Simulation summary

| compound | symmetry | case | functional | remark | result |
|---|---|---|---|---|---|
| Hf(HCl)NCl3 on Hf/N-terminated HfN(100) | - | - | rev-vdW-DF2 | this method missed its lab check; the program warned about an electronic state | formation energy ΔE_f with respect to solid hafnium and gaseous HCl, NH3 and H2 -8.76 eV |
| tetragonal Nb3Si | I-4 | relaxed using the r2SCAN functional | LAK | - | average carrier speed at the Fermi level 1.75 ×10⁵ m/s |
| bond-switching model of amorphous SiO2 at normal density | - | reaction Si-O + HF → Si-F + H-O of one molecule with one Si-O bond, transition state of the reaction at one 1.62 Å bond chosen for a low-energy saddle point, where the Si under attack has 4 O neighbours and the leaving O has 2 Si, its other bond lying at 122° to this one | r²SCAN+rVV10 | the glass is a bond-switching model; the attacked bond doesn't fully break | imaginary frequency (rest of the glass fixed) 739 cm-1; distance between the attacked Si and the leaving O 1.74 Å; d(Si–F) between the attacked atom and the F from the molecule 1.92 Å; F(molecule)–H(transferred) distance 1.19 Å; r(leaving O···transferred H) 1.20 Å |
| tetragonal LaIr2As2 | P4/nmm | relaxed using the r2SCAN functional | HSE06 | - | average carrier speed at the Fermi level 6.08 ×10⁵ m/s |
| amorphous 2:1:1 indium-gallium-zinc oxide | - | O atom (of a hydroxyl; neighbours Ga at 1.95 Å (which has 5 O), Ga at 1.99 Å (6 O), Zn at 2.38 Å (5 O); H at 0.973 Å; 0.97 Å from the defect) at an O vacancy holding two H (charge +2; as one H on metal and a hydroxyl; the missing O was bonded to 4 In; nearest metals In at 2.0 Å, In at 2.3 Å, In at 2.4 Å, In at 2.7 Å and In at 3.6 Å) | r²SCAN ΔSCF | a learned potential made the glass; without the cell's charged background, about 0.2 eV higher per unit of positive charge | ΔE_B(O 1s) with respect to the pristine-film O average 2.13 eV |
| InGaZnO4 (R3m) with Ti on 6.25% of the In sites (7.7×10²⁰ cm⁻³) | - | crystal with Ga and Zn in separate layers, periodic array of neutral dopants, at the undoped r2SCAN lattice, no spin-orbit coupling | LAK on r²SCAN geometries | the same calculation in HSE06 missed its lab check; dopant states pin the Fermi level, so the carrier count is an estimate | optical effective mass for E ∥ c (pure host, rigid bands, equal electron count) 0.386 m₀; in-plane (⊥ c) electron optical mass for the rigid-band host at equal carrier concentration 0.379 m₀ |
| Si(CH3)3 adsorbed on Ir(111) | - | - | r²SCAN+rVV10//rev-vdW-DF2 | the same calculation in rev-vdW-DF2 missed its lab check | E_form (ref. CH4(g), SiH4(g), H2(g)) -0.91 eV |
| fluorinated α-Al2O3(0001), with 10.2 F per nm² | - | ligand transfer F* + TiCl4 → Cl* + TiFCl3, which hands Cl to a top Al atom (originally bonded to 2 O and 2 F), 1.37 nm² cell | rev-vdW-DF2//r²SCAN+rVV10 | r2SCAN+rVV10 missed its lab check on barriers; a higher saddle may lie on the way; a lower path may exist; the starting site has a lower form | reaction barrier with respect to the adsorbed reactant 0.07 eV; transition-state energy relative to the separated reactants -0.56 eV; transition-state energy relative to the adsorbed products 0.14 eV; largest cumulative energy rise from any state to a later one on the reaction and desorption pathway 0.70 eV |
| isolated neutral Cs–Ta diatomic system | - | lowest electronic state found, classical scattering, repulsive part of the potential, vs. center-of-mass energy | scalar-relativistic MP2 | not checked against measurements; less sure, as one determinant describes the pair poorly | transport cross-section σ_tr at E = 100 eV 5.94 Å²; transport cross-section σ_tr at E = 300 eV 3.80 Å² |
| H-terminated Si0.5Ge0.5(100)-(2×1) (one H per dimer atom) after adsorption of 3.3 O atoms/nm² | - | removal of one surface atom as GeO(g), 1.23 nm² slab cell | HSE06//r²SCAN+rVV10 | not checked against measurements; a rebuilt layer, which a real surface needn't reach; an upper bound; one random arrangement of the alloy | E_rem, lowest value among the sites found, any ligands sourced from the surface 5.03 eV |
| non-defect Zn-O bond near the interface of a-InGaZn4O7 covered by a-HfO2 | - | 1.9 Å into the amorphous InGaZn4O7 from interface 2, total charge 0, reaction: Zn-O + H2 → Zn-H + H-O | r²SCAN+rVV10 + transition-state theory with a kT/h prefactor | one path at one site in one model; may include a change elsewhere in the stack; not checked against measurements | decadic logarithm of the forward rate constant in 1/s, corrected for zero-point energy, at 125 °C 3.8; decadic logarithm of the forward rate constant in 1/s, corrected for zero-point energy, at 400 °C 7.7 |
| loss of one N atom from adsorbed HCN to the Ru(0001) surface, leaving CH* and N* | - | - | r²SCAN+rVV10//rev-vdW-DF2 | not checked against measurements | reaction energy at infinite separation of the adsorbed species -1.22 eV |
| gas-phase reaction InH2 → InH + H | - | - | r²SCAN-D4//PBE0-D3(BJ) | not checked against measurements | BDE_298 158.0 kJ/mol |
| reaction TaF2(OH)(g) → TaF2(g) + OH(g) | - | - | PBE0-D3(BJ)//ωB97X-D3(BJ) | not checked against measurements; a ground state's spin is unsure | BDE at 0 K 5.32 eV |
| hexagonal Al5W | P6322 | W-rich by 0.2 at.% | PBEsol + transition-state theory with r²SCAN vibrations | the same calculation in r2SCAN missed its lab check on diffusion in compounds; a lower path may exist | Arrhenius activation energy of the basal-plane mass-transport diffusion coefficient of W (not the tracer coefficient) at 300 °C 2.82 eV; common logarithm of the basal-plane net-transport diffusivity (not the tracer value) of tungsten in cm²/s at 100 °C -41.6; common logarithm of the basal-plane net-transport diffusivity (not the tracer value) of tungsten in cm²/s at 300 °C -28.3; common logarithm of the basal-plane net-transport diffusivity (not the tracer value) of tungsten in cm²/s at 400 °C -24.7 |
| orthorhombic HfIrGe | Pnma | geometry optimized at the r²SCAN level, axis convention b < a < c | LAK | - | average carrier speed at the Fermi level 3.07 ×10⁵ m/s |
| fluorinated (10-10) facet of wurtzite-phase ZnO carrying 11.9 F per square nanometre | - | ligand transfer F* + TiCl4 → Cl* + TiFCl3, which hands Cl to a top Zn atom (originally bonded to 4 F and 1 O), 1.34 nm² slab cell | ωB97M-V//r²SCAN+rVV10 | r2SCAN+rVV10 missed its lab check on barriers; a higher saddle may lie on the way; a ligand has nearly transferred in the adsorbed state; a lower path may exist; includes a rearrangement after desorption; the barrier may be largely the molecule's release from another site; the saddle covers only part of the step; the surface is metastable, as it has a lower form | largest cumulative energy rise from any state to a later one on the reaction and desorption pathway 0.90 eV |
| gas-phase dissociative ionization e⁻ + Ir(hfac)(C2H4) → Ir(C2H4) + hfac⁺ (rearranged) + 2 e⁻ | - | hfac: hexafluoroacetylacetonato | B2GP-PLYP-D3(BJ)//ωB97X-D3(BJ) | not checked against measurements | minimum energy thermochemically required for the reaction at 0 K 14.09 eV |
| gaseous Co(CO)3(NO) | - | name: tricarbonyl(nitrosyl)cobalt | B2GP-PLYP-D3(BJ)//ωB97X-D3(BJ) | not checked against measurements; spin-contaminated | vertical electron affinity 0.19 eV |
| gas-phase dissociation WOCl4(PMe3) → WOCl3(PMe3) + Cl | - | - | B2GP-PLYP-D3(BJ)//ωB97X-D3(BJ) | not checked against measurements | BDE at 0 K 2.39 eV |
| Ga2O3 in the amorphous phase | - | Ga atom (with a share of the trapped electrons; neighbours O at 1.89, 1.98, 2.03 and 2.04 Å; nearest metal Ga at 2.45 Å; 1.5 Å from the defect) at an O vacancy (charge 0; the missing O was bonded to 3 Ga; nearest metals Ga at 1.4 Å, Ga at 1.5 Å, Ga at 2.3 Å, Ga at 3.2 Å and Ga at 3.6 Å) | r2SCAN | a learned potential made the glass | number of s electrons gained within the atom's sphere on introducing the defect 0.07 |
| gas-phase ion-pair formation e⁻ + GeMe2(NH2)2 → GeMe(NH2)2⁺ + CH3⁻ + e⁻ | - | - | ωB97M-V//ωB97X-D3(BJ) | not checked against measurements | minimum energy thermochemically required for the reaction at 0 K 9.13 eV |
| removal of one oxygen atom from an isolated SbOBr2 molecule to leave SbBr2 | - | - | B2GP-PLYP-D3(BJ)//ωB97X-D3(BJ) | not checked against measurements | BDE at 0 K 2.79 eV |
| gaseous Si(NH2)3(NMe2) | - | - | PBE0-D3(BJ) | - | dipole moment μ 0.60 D; HOMO energy, E_HOMO -5.98 eV; calculated H-L gap 5.68 eV; vibrational zero-point energy 428.6 kJ/mol; S⦵(298 K) 406 J/(mol K); harmonic frequency of the strongest IR band 927 cm-1 |